{"formula": "ordered Al0.25Ga0.75As0.25Sb0.75", "sg": "P3m1, No. 156", "xc": "PET-OMat-S (machine-learned potential)", "formation enthalpy [eV per atom]": -0.16}
{"formula": "YScNb3C4", "sg": "Cm, No. 8", "case": "+1.2% biaxial strain in the (001) plane", "xc": "GGA-PBEsol", "mean atomic volume [Å³/atom]": 13.5}
{"formula": "Sc3Pd2Al4", "sg": "P-6", "case": "on the lattice of Sc3Pd2In4", "xc": "HISS+SOC", "electronic density of states near the Fermi level (within about 0.2 eV) [states/eV per atom]": 0.251}
{"formula": "C2H2N2Se", "sg": "Pnma, No. 62", "xc": "DFT-LDA", "computed direct band gap [eV]": 1.627}